First-principles data

| formula | space group | system | method | remark | result |
|---|---|---|---|---|---|
| PtNi₂CuAl₄ | Pmmm | neutral Al on the Cu site, supercell of 32 atoms | DFT-PBEsol | - | density of states N(E) averaged over approximately E_F ± 0.4 eV 0.294 states/eV per atom |
| Pt₂In₃ | P-3m1 | substitutional Hf impurity at the In site (11-fold site), 11.1% Hf-doped | DFT (r2SCAN) | - | density of states N(E) averaged over approximately E_F ± 0.4 eV 0.253 states/eV per atom |
| LaCoGe2 | Cmcm | (001) surface, 12.6 Å film | HISS | - | density of states N(E) averaged over approximately E_F ± 0.2 eV 0.364 states/eV per atom |
| MgVPd₁₄ | P4/mmm | neutral Mg on the Pd site (site 1 of 5), 32-atom supercell, elemental reference states | SevenNet-0 (machine-learned potential) | - | E_f -1.87 eV |
| WMo2S6 | Cm | neutral Mo vacancy, 36-atom cell, from the pure elements | rev-vdW-DF2 | doubtful: it includes the strain energy of another functional's geometry | E_f 6.78 eV |
| Fe₃Ni₂(0 0 1) slab | Pmna | t_film = 11.3 Å | hybrid DFT (HSE06) | - | calculated energy gap 0.00 eV |
| CaCo₄As₂(1 0 0) slab | P4₂/mnm | t_film = 14.4 Å | hybrid DFT (HSE06) | doubtful: the cells may be in different spin or electronic states, so their differences needn't come from the stated change | max. atomic spin moment m_s 2.110 Bohr magnetons |
| Zr₅Te₄ | I4/m | substitutional Ca impurity at the Zr site (12-fold site), 1-in-15 replacement | HSE03 | - | density of states N(E) averaged over approximately E_F ± 0.4 eV 0.592 states/eV per atom |